With rev-vdW-DF2, we obtain for Se$_5$S$_3$ in P1 a mean distance from S to its 2 nearest neighbours of 2.267 Å.
Calculations on SnAg$_2$BaSeS$_2$Te in P1 with DFT-PBEsol yield a mean distance from S to its 2 nearest neighbours of 2.454 Å.
With DFT-PBEsol, we obtain for SnAg$_2$BaSe$_2$STe in P1 a mean distance from S to its 2 nearest neighbours of 2.456 Å.
Calculations on Au$_4$K$_4$Se$_7$S in Imm2 with DFT-HSE06 yield a mean distance from S to its 2 nearest neighbours of 2.371 Å.
With DFT-HSE06, we obtain for Mg$_2$Fr$_4$Se$_3$S in Cm a mean distance from S to its 2 nearest neighbours of 2.472 Å and a mean distance from Se to its 2 nearest neighbours of 2.613 Å.
With DFT-HSE06, we obtain for AlRbS$_2$ in C2/c a mean distance from S to its 2 nearest neighbours of 2.251 Å.
With DFT-r2SCAN, we obtain for Cu$_2$Ba$_2$S$_3$O in Fmmm a mean distance from S to its 2 nearest neighbours of 2.381 Å.
With DFT-r2SCAN, we obtain for SrSc2S3O in Cmc21 a mean distance from S to its 2 nearest neighbours of 2.561 Å.